When the product complex of the gas-phase reaction Hf(CH3O)(MeCp)2(CH3) + Si(NH2)4 → Hf(NHSi(NH2)3)(CH3O)(MeCp)(CH3) + MeCpH (singlet; second reactant: a molecular model of an amino group; surface modeled: silicon nitride; MeCpH: 1-methylcyclopentadiene) is calculated with ωB97X-D3(BJ), the H-C internuclear distance for the bond formed in going from reactants to products is 1.11 angstrom and the Mayer bond order of the new H–C bond made by the reaction is 0.88.
We ran transition-state theory on optB88-vdW//r2SCAN+rVV10 on the reaction [C6H6N]* + HfCl4 → Cl* + [C6H6N]HfCl3 at a full inhibitor layer of aniline (bound by aniline + OH* → C6H6N* + H2O; 3.9 per nm²), less one molecule per cell, on a-Ta₂O₅ with an OH site density of 4.7 sites/nm² (1.27 nm² supercell, gas pressure 10 Pa) (remark: not checked against measurements; in the adsorbed product the ligand only bridges to the surface; no saddle was found; one patch of a glass that a learned potential made; the product can fall back, so it assumes a further step that takes 1 s; the products lie above the transition state; the slab has a lower form; with estimated vibrations) and found that its log10(net TOF / s⁻¹) at 150 °C, without competing reactions is -2.8, its log10(net TOF / s⁻¹) at 250 °C, without competing reactions is -2.4 and its log10(net TOF / s⁻¹) at 350 °C, without competing reactions is -1.2.
We ran r2SCAN + T-matrix and Boltzmann transport on Pt_Sn in tetragonal rutile SnO₂ (uncharged defects, mean over crystal directions) (remark: this method missed its lab check) and found that its defect concentration at which κ_latt(300 K) is 10% below its defect-free value is 8.5e+19 per cm³.
When gaseous Ru(Me-amd)(CO)⁻ (triplet, anion of: carbonyl(N,N'-dimethylacetamidinato)ruthenium) is calculated with PBE0-D3(BJ)//ωB97X-D3(BJ) (remark: the singlet is spin-contaminated, so the true gap may differ much), the ΔE_elec(singlet − triplet) is 0.19 eV.
When ZrCl₄/monolayer MoS₂, freestanding (adsorbed without dissociation, 0.72/nm²) is calculated with RPA@PBEsol//r2SCAN+rVV10 (remark: not checked against measurements), the adsorption energy, negative when adsorption is favourable is -0.41 eV.
We ran LAK ΔSCF on r2SCAN geometries on an O atom (bonded to 1 Al at 1.89 Å, 2 Hf at 2.07 to 2.16 Å and 1 Ti at 2.22 Å; bonded to the added Al; 2.1 Å into the amorphous HfO2 from the electrode's outer plane) at Al on N's site (2.3 Å into the amorphous HfO2 from the electrode's outer plane) in a stack of amorphous layers of HfO₂ and SiO₂ between TiN(001) contacts with 1.7 × 10¹⁴ cm⁻² of additional oxygen (remark: atoms' shifts narrowly missed their lab check; one small model of the interface; includes a wider rearrangement of the stack; atoms move off their sites) and found that its O 1s core-level shift (CLS) referenced to the same atom in the defect-free cell is 1.31 eV.
We ran LDA on wz-GaN with a cation-site La concentration of 16.7% ((0001) film, -1% biaxial strain, one Ga₄₀La₈N₄₈ SQS, single-domain) (remark: not checked against measurements) and found that its piezoelectric constant e33 is 0.90 C m⁻², its piezoelectric constant e31 is -0.65 C m⁻², its piezoelectric constant e15 is -0.56 C m⁻² and its thin-film piezoelectric stress constant e31,f (clamped) is -0.99 C m⁻².
When Ti(NH₂)Br(a) → Ti(NH₂)(a) + Br(a) on TiN(100)-N/Ti is calculated with rev-vdW-DF2 (remark: this method puts whole depositions too far uphill), the ΔE_rxn (species adsorbed separately) is 1.54 eV.
When C₂H₆(ads) on bare β-phase Ga₂O₃(010) (adsorbed without dissociation, 0.73/nm²) is calculated with r2SCAN+rVV10 (remark: the surface is metastable, as it has a lower form), the closest nonbonded contact between adsorbate C and surface Ga is 2.73 angstrom, the largest Δr(C–H) upon adsorption is 0.013 angstrom and the largest-magnitude change in C-C bond length on adsorption (signed) is -0.001 angstrom.
When the reaction N-H* + PH2(tBu) → N-PH(tBu)* + H2 (PH2(tBu) = (tert-butyl)phosphine) on amorphous Si₃N₄ with surface densities of 4.3 NH₂ and 4.3 NH per nm² (in-plane cell area 1.16 nm²) is calculated with HSE06-D3(BJ)//r2SCAN+rVV10 (remark: r2SCAN+rVV10 missed its lab check on barriers; its edge-sharing tetrahedra may be unusually reactive; one patch of a glass that a learned potential made; the slab has a lower form), the transition-state energy relative to the adsorbed state is 2.35 eV and the saddle-point energy relative to the isolated reactants is 1.70 eV.
When NH₃-adsorbed α-quartz SiO₂ (0001) surface, 9.7 geminal silanol groups/nm² (adsorbed without dissociation, 0.70/nm²) is calculated with ωB97M-V//r2SCAN+rVV10 (remark: the same calculation in r2SCAN+rVV10 missed its lab check), the adsorption energy, negative when adsorption is favourable is -0.48 eV.
We ran r2SCAN+rVV10 on one V atom on free-standing pristine monolayer InSe (remark: this method missed its lab check; the highest hop lies on one face, not in the crossing) and found that its energy at the penetration transition state, referenced to the free atom is -1.30 eV and its energy of the penetration transition state referenced to bulk V is 3.61 eV.
When Hfᵢ in HfAl in Cmcm (with one Al atom displaced off-site) is calculated with PBEsol + defect scattering theory (remark: not checked against measurements; less reliable, as a host atom has left its site; may depend on the cell's size), the isotropic average of the dilute-limit defect resistivity per at.% is 54.8 μΩ cm per at.%.
When the transition state of the gas-phase oxidative addition Pt(CH3)2 + N2H4 → Pt(CH3)2(NH2)2 (singlet path, step 2 of 2) is calculated with ωB97X-D3(BJ) (remark: spin-contaminated), the magnitude of the imaginary wavenumber is 552 cm-1, the q_Hirshfeld (first reactant fragment) is -0.07 e and the magnitude of the net spin population on the first reactant's atoms is 0.40.
When the reaction Si-OH + H2O → Si-OH + H2O of one molecule with one Si-OH bond in amorphous SiO₂ network averaging 1/6 OH group per Si atom (model stoichiometry Si₃₆O₇₅H₆) (at one 1.6 Å bond picked as typical, with the attacked Si bonded to 4 O, and the leaving O to 1 H and 1 Si at an angle of 126° to the bond, with the molecule beside it, before it reacts) is calculated with r2SCAN+rVV10 (remark: the glass is a bond-switching model; other bonds change too), the Si···O separation of the attacked centre and the leaving atom is 1.63 angstrom, the Si(attacked)–O(molecule) distance is 3.39 angstrom, the d(O_molecule–H_transferred) is 0.97 angstrom and the O(leaving)–H(transferred) distance is 2.95 angstrom.
When the H-transfer step from adsorbed CH₃CH to the Ir(211) surface, CH₃CH* → CH₃C* + H* is calculated with optB88-vdW//rev-vdW-DF2 (remark: not checked against measurements), the ΔE_rxn (species adsorbed separately) is -0.48 eV.
When a free-standing (101) slab of polar orthorhombic (Pca21) HfO₂ with 8 cation layers (36 Å² surface cell with 3 O chemisorbed on each side in a peroxide configuration, polar along [001]) is calculated with LDA on r2SCAN+rVV10 geometries (remark: not checked against measurements; it may have no barrier to the lower form; only metastable), the vacuum-level shift on going from the negatively to the positively polarised face is -2.63 eV.
We ran RPBE//r2SCAN+rVV10 on the reaction Zr(NMe2)4 → C8H23N4Zr* + H* (by C-H scission; Zr(NMe2)4 = tetrakis(dimethylamido)zirconium) on bare cobalt(0001) (in-plane cell area 0.84 nm²) (remark: not checked against measurements) and found that its reaction energy to the adsorbed products relative to the separated reactants (annealed surface) is 0.90 eV.
When GaN (P63mc) with Be on 2.08% of the Ga sites (9.2×10²⁰ cm⁻³) (periodic array of neutral dopants, at the undoped r2SCAN lattice, no spin-orbit coupling) is calculated with r2SCAN (remark: not checked against measurements), the penetration of the Fermi level into the valence band of the impurity-free host with as many holes in a uniform negative background is 0.133 eV.
When the dissociation of adsorbed NO into adsorbed N and O on Si-terminated hexagonal MoSi₂(101̄1) is calculated with RPBE//rev-vdW-DF2, the barrier height from the adsorbed reactant to the transition state is 0.09 eV.
When the gas-phase silylation Ni(acac)2 + SiH4 → Ni(SiH3)(acac) + Hacac (Hacac: acetylacetone (enol), acac: acetylacetonate) is calculated with transition-state theory with Eckart tunneling on ωB97M-V//ωB97X-D3(BJ) (ωB97X-V for some structures) (remark: not checked against measurements; a ground state's spin is unsure), the decadic logarithm of the fraction of reactive collisions in the infinite-pressure limit at 100 °C is -24.0, the decadic logarithm of the fraction of reactive collisions in the infinite-pressure limit at 200 °C is -19.7, the decadic logarithm of the fraction of reactive collisions in the infinite-pressure limit at 300 °C is -16.9 and the decadic logarithm of the fraction of reactive collisions in the infinite-pressure limit at 400 °C is -14.9.
When the reaction MoCl5 → MoCl4* + Cl* at a full inhibitor layer of trimethoxy(phenyl)silane (bound by SiPh(OMe)3 → SiC9H13O3* + ½ H2; 1.3 per nm²), less one molecule per cell, on bare tungsten(110) (in-plane cell area 1.48 nm²) is calculated with rev-vdW-DF2//r2SCAN+rVV10 (remark: not checked against measurements; other bonds change too), the energy of the adsorbed products relative to the separated reactants is -6.20 eV.
We ran rev-vdW-DF2//r2SCAN+rVV10 on the reaction Hf(MeCp)2Me(OMe) → Hf(MeCp)2(OMe)* + Me* (Hf(MeCp)2Me(OMe) = methoxo(methyl)bis(methylcyclopentadienyl)hafnium) at a full inhibitor layer of butanethiol (bound by BuSH → C4H9S* + ½ H2; 6.1 per nm²) on bare copper(111) (in-plane cell area 1.48 nm²) (remark: not checked against measurements; a surface atom is drawn up, over an unknown barrier; from a constrained structure, not a true saddle) and found that its saddle-point energy relative to the isolated reactants is 2.51 eV, its transition-state energy relative to the adsorbed state is 3.01 eV and its transition-state destabilization by the inhibitor (positive if raised), inhibited minus uninhibited surface at their respective best sites is 2.79 eV.
When Geᵢ in MgO (at the energy minimum of the migration path) is calculated with PBEsol (remark: not checked against measurements), the relaxation volume in charge state +2 with the Fermi level at the valence band maximum is 31.1 Å³ and the ΔV_rel (q = +2, E_F = E_C) is 50.6 Å³.
When the gas-phase reaction Al(NMe2)3 + H2O → Al(NMe2)2(OH) + HNMe2 is calculated with CCSD(T)//PBE0-D3(BJ) (remark: not checked against measurements; the reactants first form a complex; the barrier from the reactants' complex may be much higher), the single-step enthalpy barrier at 298 K from separated reactants is -45.9 kJ/mol.
When the aqueous conversion of [Ni(OH)(H2O)5]²⁺ (octahedral, quartet) to [Ni(OH)(H2O)5]²⁺ (octahedral, doublet) is calculated with r2SCAN-D4/SMD//B3LYP-D4 with no outer waters (remark: not checked against measurements; a ligand is largely a radical, so the oxidation state is only formal), the standard-state Gibbs free energy change (25 °C) is -8.1 kJ/mol.
When SiH₂OC(CH₃)(CHC(CH₃)(O))* → acac* + SiH₂* on Mo(110) (acac: acetylacetonate) is calculated with RPBE//rev-vdW-DF2 (remark: not checked against measurements), the ΔE_rxn (species adsorbed separately) is -0.78 eV.
When HF-mediated Ge–O bond cleavage of Ge(OH)₃-OH in water (extra explicit waters: 3, etchant: 1 M, mechanism: associative) is calculated with LC-ωPBE-D3(BJ)/SMD//B3LYP-D4 (remark: this method missed its lab check), the Gibbs energy of activation at 25 °C taken as the largest increase from the reactants or any preceding minimum is 42.4 kJ/mol and the log10 of the pseudo-first-order Eyring rate constant per bond in s⁻¹ at 25 °C and 1 mol/L etchant is 5.4.
We ran DD-PBE0 on HSE06 geometries on Hfᵢ in Si (charge +1, spin 3/2, about Td symmetry, nucleus: Si with 4 Si at 2.36 Å, 8.06 Å from the atom with the most spin, mean of 24 alike) and found that its ∫(ρ↑ − ρ↓) dV over the atom's Voronoi cell is 0.005 electrons.
When gaseous SiMeF2 (name: difluoro(methyl)silicon) is calculated with r2SCAN-D4//ωB97X-D3(BJ) (remark: not checked against measurements), the first vertical ionization energy is 9.02 eV, the adiabatic ionization energy (AIE) is 7.78 eV, the VEA is 0.75 eV and the negative-ion vertical detachment energy is 1.95 eV.
When a Ga atom (bonded to 4 O; 3.64 Å from the defect) at an O vacancy holding two H (charge +2; as one H on metal and a hydroxyl; the missing O was bonded to 3 In and 1 Zn; nearest metals Zn at 1.8 Å, In at 2.1 Å, In at 2.4 Å, In at 2.4 Å and Ga at 3.8 Å) in a-InGaZnO (In:Ga:Zn = 2:1:1) is calculated with r2SCAN (remark: not checked against measurements; a learned potential made the glass; without the cell's charged background, about 0.2 eV higher per unit of positive charge; with the core hole its sign may differ), the initial-state chemical shift of the Ga 1s binding energy from its mean in the defect-free film is -0.24 eV and the initial-state Ga 1s core-level shift (CLS) from the same atom's binding energy in the pristine structure is 0.15 eV.
When an O atom (in C2H5O3Zn; bonded to C and O) of the adsorbed product of the step O-ZnEt* + O3 → O-Zn(OOOEt)* (earlier: ZnEt2 binds at O-H and loses Et as C2H6) on hydroxylated w-ZnO(0001) with a bridging OH coverage of 5.6 nm⁻² (surface coverage 0.92 nm⁻²) is calculated with r2SCAN ΔSCF on r2SCAN+rVV10 geometries (remark: its lab check passed, but had no case like this; the slab has an unscreened polarization field; the slab's own field lowers the top's lines by roughly 0.2 eV against the substrate's; the product may have lower forms; less sure, as electrons probably drifted into a level that the hole pulls down), the O 1s core ionization energy (relative to the vacuum level of the surface with no adsorbate, calibrated using one experimental peak) is 536.37 eV and the O 1s relative binding energy (substrate line set to zero) is 3.09 eV.